Simulation summary

Ga4N2PAs(010) surface (space group Cm, monoclinic), thickness t = 8.8 Å; r2SCAN+D4; calculated VBM–CBM gap 0.58 eV
InGeTe3(010) surface (space group P2_1/m, monoclinic), thickness t = 10.6 Å; HSE06; calculated VBM–CBM gap 0.00 eV
NbFeIrAl (space group F-43m, cubic); PBEsol; stiffness matrix element C12 212.1 GPa; stiffness matrix element C44 107.1 GPa; largest single-site spin moment (m_max) 1.057 μ_B; Poisson's ratio νH in the Hill approximation 0.370; aggregate compressional wave velocity VP 5.420 km s⁻¹; polycrystalline transverse sound velocity 2.459 km s⁻¹
ScRhAu2(100) surface (space group I4/mmm, tetragonal), thickness t = 5.8 Å; r2SCAN; calculated VBM–CBM gap 0.00 eV
L10 CoPt (space group P4/mmm, tetragonal), Zr_Co center, 1/16 substitution; r2SCAN; electronic density of states near the Fermi level (within about 0.4 eV) 0.777 states/eV per atom; spin polarisation near the Fermi level -61.55 %; total magnetic moment per cell 35.71 μ_B; largest single-site spin moment (m_max) 2.225 μ_B
RhCo4Al5 (space group P4/mmm), (101) surface, 11.2 Å film; PBEsol; magnetic moment 0.17 μB per atom
LaAuGa5 (space group P4/mmm), neutral Au vacancy, 28-atom cell; PBEsol; electronic density of states near the Fermi level (within about 0.4 eV) 0.435 states/eV per atom
B5N3P2 (space group Imm2, orthorhombic); MS1; calculated widest DOS gap near the Fermi level EF 0.630 eV; calculated HOMO-LUMO gap 0.630 eV
Mg4YPt5 (space group P4/mmm, tetragonal); rev-vdW-DF2 (remark: doubtful: it includes the strain energy of another functional's geometry); E_f -0.83 eV/atom
Y4PtIn3(110) surface (space group P4/mmm, tetragonal), thickness t = 5.0 Å; HSE06 (remark: doubtful: it includes the strain energy of another functional's geometry); surface energy 0.92 J m⁻²
La3In4Ge (space group I4/mcm, tetragonal), Sb_Ge center, 1/4 substitution; r2SCAN+SOC; energy of substitution -1.11 eV
CdAl2SnO6 (space group R3, rhombohedral), Na_Cd center, 1/7 substitution; r2SCAN; lattice constant a 5.135 angstrom; length of lattice vector c 13.44 angstrom; avg. dopant–NN distance (3 neighbors) 2.211 angstrom; change in cell volume per atom -0.264 %
LiSc2RuO6 (space group P2_1/c, monoclinic), neutral Li_Ru center, 40-atom supercell; r2SCAN+D3(BJ) (remark: not the ground state); total magnetic moment per cell 5 μ_B; largest single-site spin moment (m_max) 1.178 μ_B
RhSn2(101) surface (space group I4/mcm, tetragonal), thickness t = 10.6 Å; HSE06; calculated VBM–CBM gap 0.00 eV [lab value: bulk RhSn2 (C16, I4/mcm): band gap 0 eV (a metal, no gap)]
PbZnSeTe (space group P3m1, trigonal), 2D form, 1L; rVV10 (remark: doubtful); ionisation energy 5.67 eV
Sr3SiO5 (space group I4/mcm, tetragonal), Ba_Sr center (8-fold site), 1/12 substitution; GW (G0W0@PBEsol); calculated widest DOS gap near the Fermi level EF 5.387 eV; calculated HOMO-LUMO gap 5.387 eV
Y4Zn3Al (space group R-3m), (10-10) surface, 4.3 Å film; r2SCAN; electronic density of states near the Fermi level (within about 0.2 eV) 1.055 states/eV per atom
rhombohedral graphite (C), Cl_C center, x_Cl = 6.25%; TPSS; calculated HOMO-LUMO gap 0.000 eV
SrRhCoAs2 (space group I-4m2, tetragonal); PET-OMat-S (machine-learned potential); Voigt–Reuss–Hill shear modulus 24.31 GPa; Young's modulus (Voigt–Reuss–Hill average) 65.42 GPa; stiffness matrix element C11 124.8 GPa; stiffness matrix element C12 41.33 GPa; stiffness matrix element C13 61.46 GPa; stiffness matrix element C33 72.67 GPa
Ca2PtAu (space group P4/mmm), (110) surface, 5.0 Å film; MACE-MPA-0 (machine-learned potential); surface energy 0.58 J m⁻²
P2Se (space group P21/m), Sb substituting for Se, 1 in 8; rVV10; calculated HOMO-LUMO gap 0.000 eV
Mg4Ta3TiN8 (space group R-3m), neutral Ta vacancy, 32-atom cell; HSE12s; electronic density of states near the Fermi level (within about 0.4 eV) 0.095 states/eV per atom
MgBiS2Br, (100)-oriented film, thickness t ≈ 13 Å (ordered-cell indices), La substitution at the outermost Bi sites; HSE06; conduction band minimum below the vacuum level 1.91 eV
Bi2Ge3O9 (space group P63/m), Mg substituting for Bi, 1 in 4; DD-r2SCANH; calculated widest DOS gap near the Fermi level EF 4.550 eV; calculated HOMO-LUMO gap 0.314 eV; largest single-site spin moment (m_max) 0.149 μ_B
Ti3Fe8Al (space group P3m1, trigonal); rMS-RPBEl (remark: doubtful); electronic density of states near the Fermi level (within about 0.4 eV) 0.733 states/eV per atom; spin polarisation near the Fermi level -6.31 %; largest single-site spin moment (m_max) 2.129 μ_B
Mg3RhPd2Ga3 (space group P-62m, hexagonal), Cu_Mg center, 1/9 substitution; TM (remark: doubtful: it includes the strain energy of another functional's geometry); energy of substitution 0.80 eV
BaAg2GaGe, (100)-oriented film, thickness t ≈ 9 Å (ordered-cell indices), Au substitution at the outermost Ag sites; AM05 (remark: doubtful); electronic density of states near the Fermi level (within about 0.2 eV) 0.532 states/eV per atom
FeCo2Al3(110) surface (space group P4/mmm, tetragonal), thickness t = 8.0 Å; GAM (remark: doubtful: it includes the strain energy of another functional's geometry); surface energy 2.55 J m⁻²
Cs2LaAgI6(10-10) surface (space group P-3m1, trigonal), thickness t = 7.2 Å; HSE06; calculated lowest direct band-gap energy E_dir 3.816 eV
Sr3SnGe2F18 (space group Immm); SevenNet-0 (machine-learned potential); volume per atom 19.9 Å^3/atom
HfPtAl (space group P-62c); HSE06; electronic density of states near the Fermi level (within about 0.4 eV) 0.293 states/eV per atom
Sr2Pb(001) surface (space group Pnma, orthorhombic), thickness t = 15.1 Å; r2SCAN+SOC (remark: doubtful: it includes the strain energy of another functional's geometry); surface energy 0.53 J m⁻²